First-principles data

crystal	symmetry	theory	remark	highest zone-center phonon [cm-1]
B2 AuZn	Pm-3m	PBEsol	without LO-TO splitting	144